Calculated properties

crystal; case; theory; remark; ¹⁷O quadrupole coupling C_Q (eQV_zz/h) [MHz]
amorphous InGaZnO4 of low density (5.24 g/cm³); "O atom (bonded to 3 In; 3.76 Å from the defect) at an O vacancy (charge +2; the missing O was bonded to 2 In and 1 Zn; nearest metals In at 2.0 Å, In at 2.1 Å, Zn at 2.3 Å, Ga at 3.1 Å and Zn at 3.2 Å)"; HSE06 on r2SCAN geometries; "such values missed their lab check; a learned potential made the glass; includes a lasting rearrangement of the glass"; 4.18